When the Ni3In2(10-11) surface [P6_3/mmc] (film thickness 8.5 Å) is calculated with DFT-PBEsol, the density of states within about 0.2 eV of the Fermi level is 0.618 states/eV per atom.

We ran DFT-HSE06 on La6RhCo2 [P-31m] and found that its density of states within about 0.2 eV of the Fermi level is 0.726 states/eV per atom.

We ran DFT (LDA) on VCr [Cmmm] and found that its density of states within about 0.2 eV of the Fermi level is 0.903 states/eV per atom and its mean Fermi velocity is 4.671 10⁵ m/s.

When the TiNiAl2(110) surface [P4/mmm] (film thickness 8.0 Å) is calculated with DFT-r2SCAN, the density of states within about 0.2 eV of the Fermi level is 0.674 states/eV per atom.

When the (101) surface of PdAuIn4 [P4/mmm] (11.1 Å film) is calculated with DFT-PBEsol, the density of states within about 0.2 eV of the Fermi level is 0.461 states/eV per atom.

When the L12 TiRh3(111) surface (film thickness 11.0 Å) is calculated with MS-PBEl, the density of states within about 0.2 eV of the Fermi level is 0.911 states/eV per atom.

We ran DFT-PBEsol on the (100) surface of CaMgBi [I4/mmm] (6.8 Å film) (remark: doubtful) and found that its density of states within about 0.2 eV of the Fermi level is 0.458 states/eV per atom.

When the (110) surface of Ir5InGa4 [P4/mmm] (4.2 Å film) is calculated with DFT-HSE06, the density of states within about 0.2 eV of the Fermi level is 0.473 states/eV per atom.

We ran vdW-DF2 on the MnPd2Ga(100) surface [I4/mmm] (film thickness 7.9 Å) and found that its density of states within about 0.2 eV of the Fermi level is 0.590 states/eV per atom and its largest spin moment on one atom is 4.005 μB.

When the La2AgCu(110) surface [P4/mmm] (film thickness 5.2 Å) is calculated with DFT-r2SCAN, the density of states within about 0.2 eV of the Fermi level is 1.344 states/eV per atom.

When Zr4N3 [I4/mmm] is calculated with r2SCAN+D3(BJ), the density of states within about 0.2 eV of the Fermi level is 0.466 states/eV per atom.

When the (11-20) surface of AlB2-type CrB2 [P6/mmm] (7.4 Å film) is calculated with DFT-PBEsol, the density of states within about 0.2 eV of the Fermi level is 0.608 states/eV per atom, the spin polarisation near the Fermi level is -9.58 % and the largest spin moment on one atom is 0.625 μB.

We ran DFT-r2SCAN on NbRhPt3 [Cmcm] and found that its density of states within about 0.2 eV of the Fermi level is 0.766 states/eV per atom.

When Hf4MnRh3 [P4/mmm] is calculated with HISS, the density of states within about 0.2 eV of the Fermi level is 0.481 states/eV per atom.

We ran DFT-HSE06 on the CaPd2Sn(100) surface [Pna2_1] (film thickness 3.7 Å) and found that its density of states within about 0.2 eV of the Fermi level is 0.448 states/eV per atom.

When a (001)-oriented slab of Fe4Al3 (t_film ≈ 10 Å, surface ∥ parent {100}_cubic, outermost Al → Ga) is calculated with DFT-PBEsol, the density of states within about 0.2 eV of the Fermi level is 0.690 states/eV per atom, the spin polarisation near the Fermi level is -19.63 % and the largest spin moment on one atom is 2.167 μB.

When the Mo6Ni7(10-11) surface [R-3m] (film thickness 12.1 Å) is calculated with DFT-r2SCAN, the density of states within about 0.2 eV of the Fermi level is 1.209 states/eV per atom.

When LaNiO3 [C2/c] is calculated with DFT-PBEsol, the density of states within about 0.2 eV of the Fermi level is 0.382 states/eV per atom and the spin polarisation near the Fermi level is -16.49 %.

When the Ti2CSb(10-10) surface [P6_3/mmc] (film thickness 8.3 Å) is calculated with r2SCAN+SOC, the density of states within about 0.2 eV of the Fermi level is 0.935 states/eV per atom.

We ran DFT-HSE06 on a (10-10) film of K2AlF6 (about 10 Å thick (on the ordered crystal's own axes), with Rb for the outermost K) and found that its density of states within about 0.2 eV of the Fermi level is 0.756 states/eV per atom.

We ran DFT-r2SCAN on the Mo3Cr4(110) surface [I4/mmm] (film thickness 6.3 Å) and found that its density of states within about 0.2 eV of the Fermi level is 0.899 states/eV per atom.

When a (100)-oriented surface of Cu3Ge (tricopper germanide) [I4/mmm] (film thickness 14.7 Å) is calculated with DFT-r2SCAN (remark: doubtful), the density of states within about 0.2 eV of the Fermi level is 0.355 states/eV per atom.

When ZnAl [P4/mmm] is calculated with SOGGA, the density of states within about 0.2 eV of the Fermi level is 0.313 states/eV per atom and the mean Fermi velocity is 15.52 10⁵ m/s.

When the (110) surface of CaSc4Zn5 [P4/mmm] (7.1 Å film) is calculated with DFT-r2SCAN, the density of states within about 0.2 eV of the Fermi level is 0.843 states/eV per atom.

We ran DFT-r2SCAN on the Hf4ZrFe5(101) surface [P4/mmm] (film thickness 9.1 Å) and found that its density of states within about 0.2 eV of the Fermi level is 0.518 states/eV per atom.

We ran r2SCAN+D3(BJ) on a freestanding sheet of VSn2Se6 [R-3] (layer count 2) (remark: not the ground state; doubtful) and found that its density of states within about 0.2 eV of the Fermi level is 0.271 states/eV per atom.

When the Ca3Pd2Au(010) surface [Cmmm] (film thickness 22.2 Å) is calculated with DFT-r2SCAN, the density of states within about 0.2 eV of the Fermi level is 0.344 states/eV per atom.

When La2Zr3Zn2 [R3m] is calculated with HSE12s, the density of states within about 0.2 eV of the Fermi level is 0.645 states/eV per atom.

When YZr2N3 [P-3m1] is calculated with r2SCAN-L, the density of states within about 0.2 eV of the Fermi level is 0.276 states/eV per atom.

We ran BLYP on the Au4Cu5Zn(010) surface [C2/m] (film thickness 5.8 Å) and found that its density of states within about 0.2 eV of the Fermi level is 0.325 states/eV per atom.

When the Pd3Ni7(100) surface [C2/m] (film thickness 12.7 Å) is calculated with DFT-PBEsol, the density of states within about 0.2 eV of the Fermi level is 1.682 states/eV per atom, the spin polarisation near the Fermi level is -79.19 % and the largest spin moment on one atom is 0.854 μB.

When the (100) surface of TiPt7 [I4/mmm] (3.9 Å film) is calculated with DFT-HSE06 (remark: doubtful), the density of states within about 0.2 eV of the Fermi level is 0.574 states/eV per atom.